Computed values

Cu₂HgSiTe₂S₂ (No. 5), hole-type charge carriers
functional: HSE06 + spin-orbit coupling
S at carrier concentration 1e+18 cm⁻³ and T = 300 K: 383 μV/K
S at carrier concentration 1e+19 cm⁻³ and T = 300 K: 200 μV/K
S at carrier concentration 1e+20 cm⁻³ and T = 300 K: 81 μV/K
S at carrier concentration 1e+21 cm⁻³ and T = 300 K: 68 μV/K

Cs2Al2Si3O10 (Fdd2), electrons
functional: HSE06 + spin-orbit coupling
S at carrier concentration 1e+18 cm⁻³ and T = 300 K: -391 μV/K
S at carrier concentration 1e+19 cm⁻³ and T = 300 K: -201 μV/K
S at carrier concentration 1e+20 cm⁻³ and T = 300 K: -62 μV/K

BaNi2S4 (P21/m), electrons
functional: HSE06 + spin-orbit coupling
S at carrier concentration 1e+18 cm⁻³ and T = 300 K: -562 μV/K
S at carrier concentration 1e+19 cm⁻³ and T = 300 K: -364 μV/K
S at carrier concentration 1e+20 cm⁻³ and T = 300 K: -177 μV/K
S at carrier concentration 1e+21 cm⁻³ and T = 300 K: -52 μV/K

La2TeS2 (P-3m1), holes
functional: HSE06 + spin-orbit coupling
S at carrier concentration 1e+18 cm⁻³ and T = 300 K: 454 μV/K
S at carrier concentration 1e+19 cm⁻³ and T = 300 K: 268 μV/K
S at carrier concentration 1e+20 cm⁻³ and T = 300 K: 137 μV/K
S at carrier concentration 1e+21 cm⁻³ and T = 300 K: 62 μV/K

rosiaite-type PbSb₂O₆, negative charge carriers (e⁻)
functional: r²SCAN + spin-orbit coupling
S at carrier concentration 1e+18 cm⁻³ and T = 300 K: -382 μV/K
S at carrier concentration 1e+19 cm⁻³ and T = 300 K: -193 μV/K
S at carrier concentration 1e+20 cm⁻³ and T = 300 K: -60 μV/K

CaZn(CO₃)₂ (No. 148), hole-type charge carriers
functional: r²SCAN + spin-orbit coupling
S at carrier concentration 1e+18 cm⁻³ and T = 300 K: 738 μV/K
S at carrier concentration 1e+19 cm⁻³ and T = 300 K: 540 μV/K
S at carrier concentration 1e+20 cm⁻³ and T = 300 K: 344 μV/K
S at carrier concentration 1e+21 cm⁻³ and T = 300 K: 159 μV/K

InGa₂N₃ (No. 36), negative charge carriers (e⁻)
functional: r²SCAN + spin-orbit coupling
S at carrier concentration 1e+18 cm⁻³ and T = 300 K: -241 μV/K
S at carrier concentration 1e+19 cm⁻³ and T = 300 K: -87 μV/K
S at carrier concentration 1e+20 cm⁻³ and T = 300 K: -24 μV/K

TmMgSn (No. 139), hole-type charge carriers
functional: r²SCAN + spin-orbit coupling
remark: The undoped crystal's own electrons and holes change the coefficient by 10 μV/K or more up to 10²⁰ per cm³ at 300 K, up to 10²¹ at 600 K and up to 10²¹ at 900 K, and the second set's often at heavier doping and lower temperature too. Those values hang on the overlap, and on giving electrons and holes the same relaxation time. r2SCAN can close a real gap. In the DFT code and without spin-orbit coupling, HSE06 gives these bands no gap
S at carrier concentration 1e+18 cm⁻³ and T = 300 K: 5 μV/K
S at carrier concentration 1e+19 cm⁻³ and T = 300 K: 5 μV/K
S at carrier concentration 1e+20 cm⁻³ and T = 300 K: 5 μV/K
S at carrier concentration 1e+21 cm⁻³ and T = 300 K: 3 μV/K

BaSrTe4 (P4/nbm), holes
functional: HSE06 + spin-orbit coupling
S at carrier concentration 1e+18 cm⁻³ and T = 300 K: 402 μV/K
S at carrier concentration 1e+19 cm⁻³ and T = 300 K: 212 μV/K
S at carrier concentration 1e+20 cm⁻³ and T = 300 K: 71 μV/K

Cu2HgSnSeS3 (Cm), electrons
functional: HSE06 + spin-orbit coupling
S at carrier concentration 1e+18 cm⁻³ and T = 300 K: -201 μV/K
S at carrier concentration 1e+19 cm⁻³ and T = 300 K: -73 μV/K
S at carrier concentration 1e+20 cm⁻³ and T = 300 K: -23 μV/K

α-BaZn2As2 (Pnma), holes
functional: HSE06 + spin-orbit coupling
S at carrier concentration 1e+18 cm⁻³ and T = 300 K: 362 μV/K
S at carrier concentration 1e+19 cm⁻³ and T = 300 K: 183 μV/K
S at carrier concentration 1e+20 cm⁻³ and T = 300 K: 75 μV/K
S at carrier concentration 1e+21 cm⁻³ and T = 300 K: 25 μV/K

orthorhombic CaTiO₃ (No. 62), negative charge carriers (e⁻)
functional: r²SCAN + spin-orbit coupling
S at carrier concentration 1e+18 cm⁻³ and T = 300 K: -624 μV/K
S at carrier concentration 1e+19 cm⁻³ and T = 300 K: -428 μV/K
S at carrier concentration 1e+20 cm⁻³ and T = 300 K: -248 μV/K
S at carrier concentration 1e+21 cm⁻³ and T = 300 K: -101 μV/K

Ga₃AsS₃ (No. 8), negative charge carriers (e⁻)
functional: HSE06 + spin-orbit coupling
S at carrier concentration 1e+18 cm⁻³ and T = 300 K: -292 μV/K
S at carrier concentration 1e+19 cm⁻³ and T = 300 K: -126 μV/K
S at carrier concentration 1e+20 cm⁻³ and T = 300 K: -62 μV/K

Ti(SeO₃)₂ (No. 14), hole-type charge carriers
functional: HSE06 + spin-orbit coupling
S at carrier concentration 1e+18 cm⁻³ and T = 300 K: 734 μV/K
S at carrier concentration 1e+19 cm⁻³ and T = 300 K: 536 μV/K
S at carrier concentration 1e+20 cm⁻³ and T = 300 K: 342 μV/K
S at carrier concentration 1e+21 cm⁻³ and T = 300 K: 171 μV/K

BaLaAuSeS₂ (No. 63), negative charge carriers (e⁻)
functional: HSE06 + spin-orbit coupling
S at carrier concentration 1e+18 cm⁻³ and T = 300 K: -527 μV/K
S at carrier concentration 1e+19 cm⁻³ and T = 300 K: -330 μV/K
S at carrier concentration 1e+20 cm⁻³ and T = 300 K: -142 μV/K
S at carrier concentration 1e+21 cm⁻³ and T = 300 K: -45 μV/K

BaCu₂S₂ (No. 139), negative charge carriers (e⁻)
functional: r²SCAN + spin-orbit coupling
remark: The undoped crystal's own electrons and holes change the coefficient by 10 μV/K or more up to 10¹⁹ per cm³ at 900 K, and the second set's often at heavier doping and lower temperature too. Those values hang on the gap, and on giving electrons and holes the same relaxation time. r2SCAN usually makes a gap too narrow. HSE06 gives these bands a gap of 1.45 eV
S at carrier concentration 1e+18 cm⁻³ and T = 300 K: -402 μV/K
S at carrier concentration 1e+19 cm⁻³ and T = 300 K: -214 μV/K
S at carrier concentration 1e+20 cm⁻³ and T = 300 K: -82 μV/K

LiAlCl₄ (No. 14), negative charge carriers (e⁻)
functional: HSE06 + spin-orbit coupling
S at carrier concentration 1e+18 cm⁻³ and T = 300 K: -398 μV/K
S at carrier concentration 1e+19 cm⁻³ and T = 300 K: -207 μV/K
S at carrier concentration 1e+20 cm⁻³ and T = 300 K: -67 μV/K

ZnIn₂Te₂S₂ (No. 1), negative charge carriers (e⁻)
functional: r²SCAN + spin-orbit coupling
S at carrier concentration 1e+18 cm⁻³ and T = 300 K: -277 μV/K
S at carrier concentration 1e+19 cm⁻³ and T = 300 K: -106 μV/K
S at carrier concentration 1e+20 cm⁻³ and T = 300 K: -45 μV/K

Ba₃Te₂Se (No. 71), hole-type charge carriers
functional: r²SCAN + spin-orbit coupling
S at carrier concentration 1e+18 cm⁻³ and T = 300 K: 466 μV/K
S at carrier concentration 1e+19 cm⁻³ and T = 300 K: 279 μV/K
S at carrier concentration 1e+20 cm⁻³ and T = 300 K: 133 μV/K
S at carrier concentration 1e+21 cm⁻³ and T = 300 K: 52 μV/K

Mg₃CdS₄ (No. 215), hole-type charge carriers
functional: r²SCAN + spin-orbit coupling
S at carrier concentration 1e+18 cm⁻³ and T = 300 K: 679 μV/K
S at carrier concentration 1e+19 cm⁻³ and T = 300 K: 482 μV/K
S at carrier concentration 1e+20 cm⁻³ and T = 300 K: 289 μV/K
S at carrier concentration 1e+21 cm⁻³ and T = 300 K: 124 μV/K

Na3GaF6 (P21/c), holes
functional: HSE06 + spin-orbit coupling
remark: The holes are so heavy that they may hop rather than move in bands, which the calculation assumes
S at carrier concentration 1e+18 cm⁻³ and T = 300 K: 842 μV/K
S at carrier concentration 1e+19 cm⁻³ and T = 300 K: 644 μV/K
S at carrier concentration 1e+20 cm⁻³ and T = 300 K: 446 μV/K
S at carrier concentration 1e+21 cm⁻³ and T = 300 K: 247 μV/K

PtGeS (No. 29), negative charge carriers (e⁻)
functional: r²SCAN + spin-orbit coupling
remark: The undoped crystal's own electrons and holes change the coefficient by 10 μV/K or more up to 10¹⁸ per cm³ at 900 K, and the second set's often at heavier doping and lower temperature too. Those values hang on the gap, and on giving electrons and holes the same relaxation time. r2SCAN usually makes a gap too narrow. HSE06 gives these bands a gap of 1.39 eV
S at carrier concentration 1e+18 cm⁻³ and T = 300 K: -408 μV/K
S at carrier concentration 1e+19 cm⁻³ and T = 300 K: -227 μV/K
S at carrier concentration 1e+20 cm⁻³ and T = 300 K: -93 μV/K
S at carrier concentration 1e+21 cm⁻³ and T = 300 K: -40 μV/K

LaBi₅O₉ (No. 8), negative charge carriers (e⁻)
functional: HSE06 + spin-orbit coupling
S at carrier concentration 1e+18 cm⁻³ and T = 300 K: -568 μV/K
S at carrier concentration 1e+19 cm⁻³ and T = 300 K: -370 μV/K
S at carrier concentration 1e+20 cm⁻³ and T = 300 K: -175 μV/K
S at carrier concentration 1e+21 cm⁻³ and T = 300 K: -34 μV/K

Si-III, hole-type charge carriers
functional: r²SCAN + spin-orbit coupling
remark: The undoped crystal's own electrons and holes change the coefficient by 10 μV/K or more up to 10²⁰ per cm³ at 300 K, up to 10²⁰ at 600 K and up to 10²⁰ at 900 K, and the second set's often at heavier doping and lower temperature too. Those values, of which some even have their sign reversed, hang on the overlap, and on giving electrons and holes the same relaxation time. r2SCAN can close a real gap. HSE06 gives these bands no gap
S at carrier concentration 1e+18 cm⁻³ and T = 300 K: -20 μV/K
S at carrier concentration 1e+19 cm⁻³ and T = 300 K: -16 μV/K
S at carrier concentration 1e+20 cm⁻³ and T = 300 K: 50 μV/K
S at carrier concentration 1e+21 cm⁻³ and T = 300 K: 29 μV/K

wurtzite ZnO (No. 186), hole-type charge carriers
functional: HSE06 + spin-orbit coupling
S at carrier concentration 1e+18 cm⁻³ and T = 300 K: 633 μV/K
S at carrier concentration 1e+19 cm⁻³ and T = 300 K: 435 μV/K
S at carrier concentration 1e+20 cm⁻³ and T = 300 K: 244 μV/K
S at carrier concentration 1e+21 cm⁻³ and T = 300 K: 98 μV/K

Bi₄In₂S₉ (No. 165), negative charge carriers (e⁻)
functional: HSE06 + spin-orbit coupling
S at carrier concentration 1e+18 cm⁻³ and T = 300 K: -375 μV/K
S at carrier concentration 1e+19 cm⁻³ and T = 300 K: -187 μV/K
S at carrier concentration 1e+20 cm⁻³ and T = 300 K: -56 μV/K
S at carrier concentration 1e+21 cm⁻³ and T = 300 K: -40 μV/K

BaAg₂O₄ (No. 88), negative charge carriers (e⁻)
functional: r²SCAN + spin-orbit coupling
remark: The undoped crystal's own electrons and holes change the coefficient by 10 μV/K or more up to 10¹⁹ per cm³ at 900 K, and the second set's often at heavier doping and lower temperature too. Those values hang on the gap, and on giving electrons and holes the same relaxation time. r2SCAN usually makes a gap too narrow. HSE06 gives these bands a gap of 2.45 eV; The electrons are so heavy that they may hop rather than move in bands, which the calculation assumes
S at carrier concentration 1e+18 cm⁻³ and T = 300 K: -773 μV/K
S at carrier concentration 1e+19 cm⁻³ and T = 300 K: -575 μV/K
S at carrier concentration 1e+20 cm⁻³ and T = 300 K: -377 μV/K
S at carrier concentration 1e+21 cm⁻³ and T = 300 K: -189 μV/K

RbC₄N₅ (No. 14), negative charge carriers (e⁻)
functional: r²SCAN + spin-orbit coupling
remark: The electrons are so heavy that they may hop rather than move in bands, which the calculation assumes
S at carrier concentration 1e+18 cm⁻³ and T = 300 K: -705 μV/K
S at carrier concentration 1e+19 cm⁻³ and T = 300 K: -507 μV/K
S at carrier concentration 1e+20 cm⁻³ and T = 300 K: -307 μV/K
S at carrier concentration 1e+21 cm⁻³ and T = 300 K: -99 μV/K

Ag₂SiF₆ (No. 12), hole-type charge carriers
functional: HSE06 + spin-orbit coupling
remark: The holes are so heavy that they may hop rather than move in bands, which the calculation assumes
S at carrier concentration 1e+18 cm⁻³ and T = 300 K: 825 μV/K
S at carrier concentration 1e+19 cm⁻³ and T = 300 K: 627 μV/K
S at carrier concentration 1e+20 cm⁻³ and T = 300 K: 429 μV/K
S at carrier concentration 1e+21 cm⁻³ and T = 300 K: 239 μV/K

SnSe₃ (No. 11), hole-type charge carriers
functional: r²SCAN + spin-orbit coupling
remark: The undoped crystal's own electrons and holes change the coefficient by 10 μV/K or more up to 10²⁰ per cm³ at 300 K, up to 10²⁰ at 600 K and up to 10²¹ at 900 K, and the second set's often at heavier doping and lower temperature too. Those values hang on the overlap, and on giving electrons and holes the same relaxation time. r2SCAN can close a real gap. HSE06 gives these bands no gap
S at carrier concentration 1e+18 cm⁻³ and T = 300 K: 13 μV/K
S at carrier concentration 1e+19 cm⁻³ and T = 300 K: 13 μV/K
S at carrier concentration 1e+20 cm⁻³ and T = 300 K: 16 μV/K
S at carrier concentration 1e+21 cm⁻³ and T = 300 K: 17 μV/K

Sn2O3 (C2/m), electrons
functional: HSE06 + spin-orbit coupling
S at carrier concentration 1e+18 cm⁻³ and T = 300 K: -420 μV/K
S at carrier concentration 1e+19 cm⁻³ and T = 300 K: -228 μV/K
S at carrier concentration 1e+20 cm⁻³ and T = 300 K: -77 μV/K
S at carrier concentration 1e+21 cm⁻³ and T = 300 K: -44 μV/K

BaLaAgSeS₂ (No. 63), hole-type charge carriers
functional: HSE06 + spin-orbit coupling
S at carrier concentration 1e+18 cm⁻³ and T = 300 K: 484 μV/K
S at carrier concentration 1e+19 cm⁻³ and T = 300 K: 293 μV/K
S at carrier concentration 1e+20 cm⁻³ and T = 300 K: 143 μV/K
S at carrier concentration 1e+21 cm⁻³ and T = 300 K: 51 μV/K